At the PBEsol level, monoclinic (P21/c) ZrO2 with Sc on 6.25% of the cation sites and compensating vacancies on 1.56% of the O sites (clamped to the polar phase's (111) plane at +3% biaxial strain, in its own lowest orientation, one quasi-random Zr30Sc2O63 cell) (remark: not checked against measurements) shows a theoretical VBM–CBM gap (counting any defect levels) of 3.47 eV.

According to HSE06 on r²SCAN+rVV10 geometries, antipolar Pbca ZrO<sub>2</sub> co-doped with 12.5% La on the cation sublattice and 6.25% F on the anion sublattice (unstressed, disorder represented by a single Zr<sub>28</sub>La<sub>4</sub>O<sub>60</sub>F<sub>4</sub> quasirandom cell) (remark: not checked against measurements) has a theoretical VBM–CBM gap (counting any defect levels) of 5.34 eV.

According to HSE06 on r²SCAN+rVV10 geometries, polar orthorhombic (Pca21) Hf0.5Zr0.5O2 with Ga on 6.25% of the cation sites, Sc on 6.25% of the cation sites and compensating vacancies on 3.12% of the O sites (stress-free, one quasi-random Hf14Zr14Ga2Sc2O62 cell) (remark: not checked against measurements; a more distorted form of the stress-free polar phase is lower) has a theoretical VBM–CBM gap (counting any defect levels) of 5.31 eV.

According to r²SCAN+rVV10, non-polar orthorhombic (Pbcn) ZrO2 with In on 6.25% of the cation sites and Ta on 6.25% of the cation sites (stress-free, one quasi-random Zr28In2Ta2O64 cell) (remark: not checked against measurements) has a theoretical VBM–CBM gap (counting any defect levels) of 4.66 eV.

According to HSE06 on r²SCAN+rVV10 geometries, the (010) 180° DW in polar Pca21-phase Zr<sub>0.75</sub>Hf<sub>0.25</sub>O<sub>2</sub> (with the tetragonal pattern kept and the polar layers in register, cations ordered with one Hf in each 12-atom cell) (remark: not checked against measurements) has a theoretical VBM–CBM gap (of a single domain, on the supercell's k-mesh) of 5.60 eV, a theoretical VBM–CBM gap (with the walls, on the supercell's k-mesh) of 5.51 eV, a ΔE<sub>VBM</sub> relative to a single domain of 0.11 eV and a CBO relative to a single domain of 0.02 eV.

According to HSE06 on r²SCAN+rVV10 geometries, polar orthorhombic ZrO<sub>2</sub> with Ce substituting for 6.25% of the cations ((111) thin film under 0% biaxial strain, one quasirandom Zr<sub>30</sub>Ce<sub>2</sub>O<sub>64</sub> supercell) (remark: not checked against measurements) has a theoretical VBM–CBM gap (counting any defect levels) of 3.97 eV.

According to HSE06 on r²SCAN+rVV10 geometries, In-substituted wurtzite AlN (33.3% cation-site substitution) ((0001) epitaxial film, +1% biaxial strain, alloy modeled by one Al<sub>32</sub>In<sub>16</sub>N<sub>48</sub> SQS, polarization reversal of 48 formula units along the lowest path found without constraints) has a theoretical VBM–CBM gap (at the transition state) of 2.84 eV.

At the HSE06 on r²SCAN+rVV10 geometries level, polar orthorhombic Hf<sub>0.5</sub>Zr<sub>0.5</sub>O<sub>2</sub> with Ti substituting for 25% of the cations (no applied stress, one quasirandom Hf<sub>12</sub>Zr<sub>12</sub>Ti<sub>8</sub>O<sub>64</sub> supercell, lowest-energy route found for polarity inversion of 32 f.u., path unconstrained) (remark: the saddle is unconfirmed) shows a theoretical VBM–CBM gap (at the transition state) of 4.77 eV.

According to HSE06 on r²SCAN+rVV10 geometries, Ruddlesden-Popper Ca3Zr2O7 ((001) film at +2% biaxial strain, space group Cmc21) (remark: not checked against measurements) has a theoretical VBM–CBM gap of 5.55 eV.

According to HSE06 on r²SCAN+rVV10 geometries, rutile TiO<sub>2</sub> ((101) epitaxial film at a biaxial misfit strain of +1%, P1 phase) (remark: not checked against measurements; its symmetry isn't settled) has a theoretical VBM–CBM gap of 3.41 eV.

At the HSE06 on r²SCAN+rVV10 geometries level, TiO<sub>2</sub> in the rutile structure with Al on 2 of the Ti sites and 1 O site left vacant in 8 formula units (most stable candidate in the search, +2% biaxially strained (100) layer with P1 symmetry) (remark: not checked against measurements) shows a theoretical VBM–CBM gap of 3.85 eV.

According to HSE06 on r²SCAN+rVV10 geometries, NaCl-type ZnO with Mg substituting 33.3% of the cations (unstressed, disorder represented by a single Zn<sub>32</sub>Mg<sub>16</sub>O<sub>48</sub> quasirandom cell) (remark: this method missed its lab check) has a theoretical VBM–CBM gap (counting any defect levels) of 3.54 eV.